F on O's site in amorphous In-Ga-Zn oxide (In:Ga:Zn = 1:4:1), at an O site originally bonded to Ga at 1.83 Å, Ga at 1.92 Å, Ga at 2.15 Å; HSE06 (remark: a learned potential made the glass; not checked against measurements; one site in one model); transition level below conduction band (+1/-1): -0.39 eV
pristine Cu(111), surface Cu atom (bonded to 9 Cu, and to C of the adsorbate; level with the adsorbate-free surface's top heavy atom) beside intact adsorbed HCHO, areal coverage of 1.14 per square nanometer; PBEsol ΔSCF on r2SCAN+rVV10 geometries; core-level Cu 2p3/2 binding energy (from the Fermi level, calibrated to one measured line): 932.96 eV; core-level Cu 2p3/2 binding-energy shift (relative to the substrate's own line): 0.15 eV
excess Sr atom in non-crystalline SiO₂, q = 0, ensemble mean over amorphous models, lowest-energy site in each; r²SCAN (remark: not checked against measurements; a learned potential made the glass); solution energy (against bulk Sr): -0.68 eV; solution energy (against a free Sr atom): -2.51 eV
an isolated pair of neutral Cu and I atoms, lowest electronic state found, relative to the separate atoms; scalar-relativistic PBE0 (remark: not checked against measurements); interaction energy (1.3 Å apart): 37.74 eV; interaction energy (1.4 Å apart): 23.19 eV; interaction energy (1.5 Å apart): 13.74 eV; interaction energy (1.6 Å apart): 7.543 eV; interaction energy (1.8 Å apart): 0.812 eV; interaction energy (2 Å apart): -1.946 eV
tungstenite (WS₂) (#194), B_{S} defect; HSE06 (remark: not converged with the cell's size); transition level above valence band (0/-1): 0.17 eV; transition level below conduction band (0/-1): 1.42 eV
c-Ge (Fd-3m) containing 1.4×10²¹ Al atoms per cm³ on lattice sites (3.12 at.%), periodically doped with neutral impurities, r2SCAN cell parameters from before doping, excluding SOC, CB edge read at the L point; TASK on r2SCAN geometries (remark: the same calculation in HSE06 missed its lab check); rise of the absorption edge (undoped host with as many holes in jellium): 0.988 eV; optical effective mass (undoped host with as many holes in jellium): 0.299 m_e; unscreened plasma energy (undoped host with as many holes in jellium): 2.51 eV
Al6/Pt(111), most stable cluster geometry obtained, surface reaction not included; GGA-PBEsol (remark: the same calculation in r2SCAN+rVV10 missed its lab check; rests on an intact structure that is metastable against reacting with the surface); binding energy per atom against isolated adatoms (positive if bound): -0.14 eV; energy to detach one atom as an isolated adatom: -0.26 eV; energy per atom relative to the bulk metal: -1.23 eV; binding energy per atom against free atoms (positive if bound): 5.04 eV; energy to split into adsorbed clusters of 3 and 3 atoms: -0.44 eV
InP (F-43m) with Sn replacing 3.7% of the In atoms (7.3×10²⁰ cm⁻³), non-SOC calculation, ordered array of charge-neutral dopants, undoped r2SCAN+rVV10 cell parameters; TASK on r2SCAN geometries (remark: not checked against measurements; its carriers are neither clearly free nor bound); band velocity relative to the undoped band's (corrected for the array's band folding, conduction band, at the level that one electron per dopant would reach): 1.01; spectral weight kept by the unfolded band (conduction band, at the level that one electron per dopant would reach): 94 %; share of the band on Sn (conduction band, at the level that one electron per dopant would reach): 8.4 %; share of the band on the replaced atom before doping (conduction band, at the level that one electron per dopant would reach): 2.1 %
In dangling bond (backed by two P and one O) with added H near the interface of Al2O3 on In-terminated InP(001), InP side, 0.4 Å from interface 1, i.e. the upper (001) face of InP with cation termination meeting Al₂O₃; HISS (remark: one site in one model; includes a wider rearrangement of the stack; a lower structure may be missing; not checked against measurements); passivation reaction energy (negative if exothermic) exchanging atoms with H2 molecules (Fermi level at mid-gap of InP): 0.05 eV
Heusler Ni₂ZrGa, r2SCAN-relaxed structure; HSE06 + Boltzmann transport with a constant mean free path (remark: not checked against measurements; the lattice has imaginary phonons at 295 K in one or more functionals); transverse orbital magnetoresistance Δρ/ρ (averaged over three axes, with field times mean free path at 100 T nm): 1.6 %; transverse orbital magnetoresistance Δρ/ρ (averaged over three axes, with field times mean free path at 1000 T nm): 39 %; longitudinal orbital magnetoresistance Δρ/ρ (averaged over three axes, with field times mean free path at 100 T nm): 1.2 %; longitudinal orbital magnetoresistance Δρ/ρ (averaged over three axes, with field times mean free path at 1000 T nm): 17 %
tetragonal P42/nmc Hf₀.₅Zr₀.₅O₂ with Te substituting 12.5% of the cations, fully relaxed Hf₁₄Zr₁₄Te₄O₆₄ supercell, one special quasi-random structure; HSE06 (remark: not checked against measurements; the tetragonal cell is distorted, and is tetragonal only on average; the cell is held, and may deform if free); mean optical permittivity: 4.61
Si–O bond cleavage in SiF₃-OPO(OH)₂ (a cluster model of phosphosilicate glass) by OH⁻ in aqueous solution, 3 additional explicit water molecules, 1 M etchant, associative mechanism; ωB97M-V/SMD//B3LYP-D4 (remark: this method missed its lab check); gas-phase electronic part of the Gibbs energy barrier at 25 °C: -18.6 kJ/mol; continuum solvation part of the Gibbs energy barrier at 25 °C: 49.9 kJ/mol; zero-point part of the Gibbs energy barrier at 25 °C: -3.5 kJ/mol; thermal enthalpy part of the Gibbs energy barrier at 25 °C: -1.1 kJ/mol; entropic (-TΔS) part of the Gibbs energy barrier at 25 °C: 1.6 kJ/mol
interstitially incorporated H close to where the SiO₂ film meets the Si(001) substrate in model 2, 0.4 Å into the Si from interface 2, bonded to 2 Si at charge +1, bonded to 1 Si at charge -1, Fermi level at the VBM of Si, against H2 molecules; HISS (remark: one site in one model; its depth differs with its charge; not checked against measurements); formation energy (charge +1): 0.11 eV
amorphous TiO₂ with 4.1 OH per 100 Å² of surface, reaction [C4H9S]* + Ru(EtCp)2 → EtCp* + [C4H9S]Ru(EtCp) (Ru(EtCp)2 = bis(ethylcyclopentadienyl)ruthenium) at a full inhibitor layer of butanethiol (bound by BuSH + OH* → C4H9S* + H2O; 2.7 per nm²), 1.46 nm² periodic slab model; optB88-vdW//r2SCAN+rVV10 (remark: not checked against measurements; one patch of a glass that a learned potential made; the separated products may be too high); reaction energy (from the separated reactants to the separated products): 1.63 eV
cubic CoSi₂ (#225), Cl_{Co} defect; PBEsol + defect scattering theory (remark: not checked against measurements); residual resistivity in the dilute limit: 15.3 μΩ cm per at.%
gas-phase negative ion formation via e⁻ + CoF(CO) → Co(CO) + F⁻; PBE0-D3(BJ)//ωB97X-D3(BJ) (remark: not checked against measurements); thermochemical threshold energy at 0 K: 2.27 eV
WC (P-6m2), Cu migration by the vacancy mechanism, on W's site, paired with a vacancy of W; PBEsol on r2SCAN geometries (remark: the same calculation in r2SCAN missed its lab check); activation energy of diffusion at a fixed vacancy concentration: 2.79 eV
N dangling bond bonded to two Si and one Ga, close to the interface of Si₃N₄ on polar Al₀.₂₅Ga₀.₇₅N faces, 1.1 Å into the amorphous Si3N4 from interface 1, the metal face, (0001), of Al0.25Ga0.75N against Si3N4, total charge 0, reaction: N• + H2 → N-H + H; r²SCAN (remark: one path at one site in one model; the released atom ends up bonded, not free; more than one step, with one saddle converged; not checked against measurements); energy of the transition state relative to the neutral dangling bond alone and H2 in the gas: 2.01 eV
gas-phase reaction [Sn(NEtMe)2]2 → 2 Sn(NEtMe)2; ωB97M-V//PBE0-D3(BJ) (remark: not checked against measurements); dissociation enthalpy at 298 K: 134.8 kJ/mol; Gibbs energy of reaction at 298 K and 1 bar: 73 kJ/mol; Gibbs energy of reaction at 500 K and 1 bar: 30 kJ/mol; Gibbs energy of reaction at 700 K and 1 bar: -11 kJ/mol
clean Si₀.₇₅Ge₀.₂₅(001)-(2×1) at the in-plane lattice constant of Si (−1.0% strain), reaction AsH3(g) → AsH2* + H* (dissociative adsorption) at the two atoms of one dimer (bare Si and bare Si), 2.36 nm² simulation cell; r2SCAN+rVV10 (remark: this method missed its lab check on barriers; one random arrangement of the alloy); activation barrier (from the adsorbed state): 0.63 eV; transition-state energy (relative to the separated reactants): -0.37 eV; reverse barrier: 2.08 eV
tetragonal (P42/nmc) ZrO2 with Ga on 6.25% of the cation sites and compensating vacancies on 1.56% of the O sites, stress-free, one quasi-random Zr30Ga2O63 cell; LDA (remark: not checked against measurements); shortest edge of the pseudocubic cell: 5.020 Å; middle edge of the pseudocubic cell: 5.026 Å; longest edge of the pseudocubic cell: 5.097 Å
amorphous InGaZnO4 (cooled at 270 K/ps), O atom (neighbours Zn at 1.90 Å (which has 4 O), Zn at 1.97 Å (4 O), Zn at 2.01 Å (4 O), In at 2.27 Å (6 O)), defect-free, quenched sample 3, 1 eV broadening, energy scale calibrated to ZnO's measured peak; LAK with a full core hole on r2SCAN geometries (remark: not checked against measurements; a learned potential made the glass); peak cross-section of the O K-edge absorption (1st of 3 peaks): 1.09 Mb; peak cross-section of the O K-edge absorption (2nd of 3 peaks): 0.77 Mb; peak cross-section of the O K-edge absorption (3rd of 3 peaks): 0.36 Mb
NiZnSb (F-43m); r²SCAN; lattice constant a: 5.882 Å
transition state in the aqueous cleavage of the Si-O bond of Si(CH3)3-OSi(OH)3 (a cluster model of a silylated oxide or low-k film) by HCl, 3 further explicit waters, etchant at 1 mol/L, its parts already together, direct path with no adduct; at this point: Si-Cl forms, Si-O breaks and H transfer; ωB97M-V/SMD//B3LYP-D4; Si-O Wiberg bond order (bond to the leaving group): 0.40; intrinsic atomic orbital charge on the central Si: 1.48 e; intrinsic atomic orbital charge on the leaving O: -0.85 e; Si-Cl Wiberg bond order (forming bond): 0.24
reaction Al(iPr-amd)Cl* → Al(iPr-amd)* + Cl* on Al/Co-terminated CoAl(110), iPr-amd: N,N'-diisopropylacetamidinate; rev-vdW-DF2 (remark: the program warned about an electronic state); Al-Cl distance in the transition state (breaking bond): 2.58 Å; magnitude of the transition state's imaginary frequency (rigid slab): 52 cm-1; net Bader charge on the adsorbate in the transition state: 0.38 e; zero-point correction to the forward barrier: -0.02 eV
an isolated pair of neutral Al and Xe atoms, lowest electronic state found, the interaction energy over the bare nuclei's repulsion; scalar-relativistic r2SCAN (remark: not checked against measurements); screening function (1.2 Å apart): 0.00805; screening function (1.3 Å apart): 0.00632; screening function (1.4 Å apart): 0.00492; screening function (1.5 Å apart): 0.00379; screening function (1.6 Å apart): 0.00289; screening function (1.8 Å apart): 0.00165
hydrogen-free silicon oxycarbide glass with 9 atomic percent carbon (simulated as Si₄₂C₁₀O₆₄), one HCl molecule; r2SCAN on r2SCAN+rVV10 geometries (remark: not checked against measurements; the glass is a bond-switching model; for the intact gas, which may also react with the glass; in some cells the top is approximate, as no saddle converged); barrier to permeation (highest point of the easiest path through the glass, relative to the free gas, median over 5 cells): 0.91 eV; barrier to diffusion (highest point of the easiest path through the glass, relative to the lowest site, median over 5 cells): 1.17 eV
reaction Al(EtCp)* → Al* + (EtCp)* on Al/Ni-terminated NiAl(110); harmonic transition-state theory on rev-vdW-DF2 (remark: this method missed its lab check on barriers); log10 of the forward rate constant in s⁻¹ (200 °C): -4.9; log10 of the forward rate constant in s⁻¹ (300 °C): -1.7; log10 of the forward rate constant in s⁻¹ (400 °C): 0.5; log10 of the backward rate constant in s⁻¹ (300 °C, per site at unit coverages): 9.6; log10 of the reaction probability per collision from the gas (300 °C): 0.0
Ti substituting for Si at the (110) twin boundary in MnP-type NiSi, one solute atom per 0.68 nm²; GGA-PBEsol (remark: not checked against measurements; the fracture surfaces are metastable); Rice-Wang change in the work of separation per solute atom (negative if embrittling) (solute left where the cleavage finds it): 0.50 eV
gaseous Zr(OiPr)2, name: diisopropoxozirconium; ωB97X-D3(BJ) (remark: a ground state's spin is unsure); zero-point energy: 5.361 eV
excess Cu atom in non-crystalline Ta₂O₅, q = +1, ensemble mean over amorphous models, lowest-energy site in each; r²SCAN (remark: this method missed its lab check; a learned potential made the glass); distance from Cu to its nearest atom: 1.88 Å
Si(110), with one F on each top Si atom, etch step (*Si)SiF3 + *Si-F → *Si-*Si + SiF4(g) (SiF4 leaving, with a neighbour's F; once the site has reacted with 2 F2), 1.25 nm² cell; HSE06-D3(BJ)//r2SCAN+rVV10 (remark: its k-points omit Γ, so the gap may be too wide; the saddle covers only a later part of the step); calculated gap of the thin slab with its surface states (at the transition state): 2.20 eV